According to ωB97X-D3(BJ), the transition state for the gas-phase ligand-exchange reaction SnCl4 + BBr3 → SnBrCl3 + BBr2Cl (on the singlet potential energy surface) has a bond-forming B···Cl distance of 1.95 Å and a forming-bond B-Cl Mayer BO of 0.82.